First-principles data

crystal; case; method; remark; ω_soft (E ∥ a) [1/cm]; b-axis soft-mode frequency [1/cm]; soft-mode wavenumber along c [1/cm]; fractional soft-mode contribution to ε_ion along a; b-axis soft-mode contribution normalized to the b-axis ionic dielectric constant; ratio of the soft-mode dielectric strength to the ionic permittivity along c
24-formula-unit anatase TiO2 cell containing 2 Al_Ti and 1 oxygen vacancy (V_O); energetically most favorable arrangement found, stress-free (P2/m), referred to the ideal anatase cell with a ≤ b; GGA-PBEsol; the same calculation in r2SCAN+rVV10 missed its lab check; 199; 147; 304; 0.13; 0.12; 0.16
Ca3Hf2O7 (Ruddlesden-Popper); SG Cmc21, stress = 0, ideal RP axes a ≤ b; r²SCAN+rVV10; this method missed its lab check; 177; 177; 186; 0.12; 0.12; 0.32
a (111) superlattice of perovskite SrTiO3 and CaZrO3; 2 and 2 cation planes in turn, stress-free, space group R3, pseudocubic axes a ≤ b ≤ c; DFT-LDA; "the same calculation in r2SCAN+rVV10 missed its lab check; the cell is polar, so this may be a frozen ferroelectric's response; omits the quantum motion that keeps real SrTiO3 non-polar"; 239; 239; 228; 0.19; 0.16; 0.10
perovskite BaTiO3 with 1 Hf for Ti in 8 formula units; stress-free, space group R3m, pseudocubic axes a ≤ b ≤ c; DFT-LDA; "the same calculation in r2SCAN+rVV10 missed its lab check; the cell is polar, so this may be a frozen ferroelectric's response"; 168; 168; 168; 0.29; 0.29; 0.29
(Al + P)-doped rutile TiO2 (16-f.u. cell, Ti sites substituted with 1 Al and 1 P); lowest-energy arrangement identified, zero stress, space group P1, ideal rutile cell setting with a ≤ b; GGA-PBEsol; "the same calculation in r2SCAN+rVV10 missed its lab check; the rutile cell can't hold a distortion that may lower it; the cell is polar, so this may be a frozen ferroelectric's response; undoped rutile TiO2 comes out much too soft"; 71; 71; 60; 0.28; 0.22; 0.65
TiO2 in the rutile structure; (110) film strained 50% of the way to the lattice of WO2, space group Imma, the ideal rutile cell's axes a ≤ b; r²SCAN+rVV10; "this method missed its lab check; r2SCAN+rVV10 missed a lab check of how strain shifts anatase's soft mode; undoped rutile TiO2 comes out much too soft"; 121; 121; 118; 0.18; 0.18; 0.21
rutile (100) TiO2/HfO2 SL; alternating 2 and 2 cation planes, zero stress, space group Pc, ideal rutile axes; DFT-LDA; "the same calculation in r2SCAN+rVV10 missed its lab check; the cell is polar, so this may be a frozen ferroelectric's response; undoped rutile TiO2 comes out much too soft"; 186; 183; 164; 0.46; 0.45; 0.10
rutile (100) TiO2/SiO2 SL; 1 and 1 cation planes in turn, stress-free, space group Cmmm, the ideal rutile cell's axes; GGA-PBEsol; "the same calculation in r2SCAN+rVV10 missed its lab check; undoped rutile TiO2 comes out much too soft"; 253; 253; 71; 0.57; 0.57; 0.97
perovskite SrTiO3 with 7 Hf for Ti in 8 formula units; one quasi-random cell, stress-free, space group P-1, pseudocubic axes a ≤ b ≤ c; GGA-PBEsol; "the same calculation in r2SCAN+rVV10 missed its lab check; omits the quantum motion that keeps real SrTiO3 non-polar"; 163; 83; 87; 0.12; 0.20; 0.15
rutile TiO2 with 2 Ti replaced by La and 1 oxygen vacancy in a supercell of 8 formula units; coherent (110) epitaxy on SnO2, most stable of the configurations tested, P1, ideal rutile setting with a ≤ b; r²SCAN+rVV10; "this method missed its lab check; the rutile cell is probably only metastable; the rutile cell is partly reconstructed; functionals disagree on how polar it is; for one orientation of the dopants; r2SCAN+rVV10 missed a lab check of how strain shifts anatase's soft mode; undoped rutile TiO2 comes out much too soft"; 160; 158; 57; 0.10; 0.17; 0.14
perovskite BaTiO3; (110) film at +2% biaxial strain, space group Cm, pseudocubic axes a ≤ b; GGA-PBEsol; "the same calculation in r2SCAN+rVV10 missed its lab check; the cell is polar, so this may be a frozen ferroelectric's response; r2SCAN+rVV10 missed a lab check of how strain shifts anatase's soft mode"; 143; 143; 143; 0.12; 0.12; 0.13
a (001) superlattice of rock-salt MgO and BeO; 2 and 1 cation planes in turn, stress-free, space group Cc, pseudocubic axes a ≤ b; r²SCAN+rVV10; "this method missed its lab check; the rock-salt cell is probably only metastable; functionals give different forms of the rock-salt cell; functionals give different space groups"; 440; 317; 383; 0.49; 0.19; 0.21
Sr3Ti2O7 in the Ruddlesden-Popper structure with 2 substitutional Ba on the Sr sublattice per 2-formula-unit cell; lowest arrangement found, stress-free, space group I4/mmm, the ideal Ruddlesden-Popper cell's axes a ≤ b; r²SCAN+rVV10; this method missed its lab check; 80; 80; 210; 0.50; 0.50; 0.26
perovskite-structured BaZrO3; (110) film at +2% biaxial strain, space group Ibam, pseudocubic axes a ≤ b; GGA-PBEsol; "the same calculation in r2SCAN+rVV10 missed its lab check; r2SCAN+rVV10 missed a lab check of how strain shifts anatase's soft mode"; 80; 80; 91; 0.38; 0.40; 0.70
rutile TiO2 with 2 Ti replaced by Al and 1 oxygen vacancy in a supercell of 16 formula units; lowest-energy ordering sampled, (101) thin film, 50% of the misfit with SnO2 accommodated elastically, P1 structure, undistorted rutile axes; r²SCAN+rVV10; "this method missed its lab check; the rutile cell can't hold a distortion that may lower it; for one orientation of the dopants; the cell is polar, so this may be a frozen ferroelectric's response; r2SCAN+rVV10 missed a lab check of how strain shifts anatase's soft mode; undoped rutile TiO2 comes out much too soft"; 86; 86; 86; 0.16; 0.13; 0.30
yttrium- and fluorine-doped TiO2 anatase (1 Y in place of titanium and 1 F in place of oxygen in 16 formula units); lowest-energy configuration found, zero stress, space group Pm, axes of the ideal anatase cell with a ≤ b; r²SCAN+rVV10; "this method missed its lab check; the cell is polar, so this may be a frozen ferroelectric's response"; 250; 243; 288; 0.59; 0.39; 0.10
rutile cell of 8 TiO2 formula units with substitution of 1 In for Ti and 1 F for O; stress-free Cm structure, most stable atomic arrangement found, ideal rutile cell setting (a ≤ b); DFT-LDA; "the same calculation in r2SCAN+rVV10 missed its lab check; undoped rutile TiO2 comes out much too soft"; 54; 54; 201; 0.36; 0.36; 0.14
a (001) superlattice of anatase TiO2 and ZrO2; 1 and 1 cation planes in turn, stress-free, space group C2, the ideal anatase cell's axes a ≤ b; r²SCAN+rVV10; "this method missed its lab check; the cell is polar, so this may be a frozen ferroelectric's response"; 112; 112; 112; 0.49; 0.49; 0.43
perovskite SrTiO3 with 2 Nb for Ti and 1 Sr vacancy in 8 formula units; lowest arrangement found, stress-free, space group P2, pseudocubic axes a ≤ b ≤ c; DFT-LDA; "the same calculation in r2SCAN+rVV10 missed its lab check; the cell is polar, so this may be a frozen ferroelectric's response; omits the quantum motion that keeps real SrTiO3 non-polar"; 88; 52; 149; 0.42; 0.14; 0.16
Ca-doped rock-salt MgO (4 Ca replacing Mg in 16 formula units); one quasirandom arrangement, vanishing stress tensor, sp. gr. P1, pseudocubic directions labeled so that a ≤ b ≤ c; DFT-LDA; the same calculation in r2SCAN+rVV10 missed its lab check; 342; 177; 252; 0.07; 0.17; 0.14
TiO2 in the rutile structure; (100) film at -0.5% biaxial strain, space group Pnnm, the ideal rutile cell's axes; DFT-LDA; "the same calculation in r2SCAN+rVV10 missed its lab check; r2SCAN+rVV10 missed a lab check of how strain shifts anatase's soft mode; undoped rutile TiO2 comes out much too soft"; 131; 139; 137; 0.97; 0.97; 1
anatase TiO2:Hf (1 Hf_Ti per 8 f.u.); (101) film at +2% biaxial strain, space group P1, the ideal anatase cell's axes; r²SCAN+rVV10; "this method missed its lab check; the cell is polar, so this may be a frozen ferroelectric's response; r2SCAN+rVV10 missed a lab check of how strain shifts anatase's soft mode"; 111; 85; 292; 0.23; 0.15; 0.21
rutile (101) TiO2/SnO2 SL; alternating 1 and 1 cation planes, zero stress, space group Pc, ideal rutile axes; DFT-LDA; "the same calculation in r2SCAN+rVV10 missed its lab check; the cell is polar, so this may be a frozen ferroelectric's response; undoped rutile TiO2 comes out much too soft"; 103; 98; 103; 0.25; 0.50; 0.24
(Be + Ta)-doped rutile TiO2 (8-f.u. cell, Ti sites substituted with 1 Be and 2 Ta); stress-free Cm structure, most stable atomic arrangement found, ideal rutile cell setting (a ≤ b); GGA-PBEsol; "the same calculation in r2SCAN+rVV10 missed its lab check; the rutile cell is partly reconstructed; the cell is polar, so this may be a frozen ferroelectric's response; undoped rutile TiO2 comes out much too soft"; 129; 93; 132; 0.15; 0.24; 0.11
perovskite-structured CaHfO3; (111) layer biaxially strained by 0%, P21/c space group, pseudocubic axes a, b, c sorted from shortest to longest; GGA-PBEsol; "the same calculation in r2SCAN+rVV10 missed its lab check; r2SCAN+rVV10 missed a lab check of how strain shifts anatase's soft mode"; 80; 177; 177; 0.38; 0.27; 0.27
anatase GeO2; stress-free, space group I41/amd, the ideal anatase cell's axes a ≤ b; GGA-PBEsol; the same calculation in r2SCAN+rVV10 missed its lab check; 298; 298; 507; 0.70; 0.70; 1
Be-doped rock-salt MgO (2 Be replacing Mg in 16 formula units); -2% equibiaxial strain in the (111) film plane, single quasirandom cell in space group P1, a ≤ b ≤ c in the pseudocubic frame; r²SCAN+rVV10; "this method missed its lab check; r2SCAN+rVV10 missed a lab check of how strain shifts anatase's soft mode"; 490; 465; 409; 0.10; 0.12; 0.26
anatase TiO2:Ce (2 Ce_Ti per 8 f.u.); SG P-1, 1 SQS cell, unstressed, ideal-anatase axes a ≤ b; GGA-PBEsol; "the same calculation in r2SCAN+rVV10 missed its lab check; the anatase cell is partly reconstructed"; 238; 95; 137; 0.28; 0.49; 0.40
rutile-phase TiO2 with 1 substitutional Sn on the Ti sublattice per 8-formula-unit supercell; C2/m film in (110) orientation, epitaxial strain η = -2%, ideal rutile axes labeled so that a ≤ b; r²SCAN+rVV10; "this method missed its lab check; r2SCAN+rVV10 missed a lab check of how strain shifts anatase's soft mode; undoped rutile TiO2 comes out much too soft"; 71; 71; 224; 0.14; 0.14; 0.21
(Al + Mo)-doped rutile TiO2 (8-f.u. cell, Ti sites substituted with 2 Al and 1 Mo); stress-free Imm2 phase, lowest-energy configuration sampled, parent rutile axes ordered a ≤ b; DFT-LDA; "the same calculation in r2SCAN+rVV10 missed its lab check; the cell is polar, so this may be a frozen ferroelectric's response; undoped rutile TiO2 comes out much too soft"; 203; 203; 204; 0.18; 0.18; 0.30
anatase TiO2:Sc,Ta (1 Sc and 1 Ta at Ti sites, 8-formula-unit cell); energetically most favorable arrangement found, stress-free (P-42m), referred to the ideal anatase cell with a ≤ b; GGA-PBEsol; the same calculation in r2SCAN+rVV10 missed its lab check; 51; 51; 340; 0.15; 0.15; 0.61
anatase TiO2 co-doped with 1 Ga substituting for Ti and 1 interstitial H per 16 formula units; most stable configuration found, fully relaxed cell, P1 symmetry, ideal anatase axes with a ≤ b; GGA-PBEsol; the same calculation in r2SCAN+rVV10 missed its lab check; 132; 235; 312; 0.11; 0.45; 0.12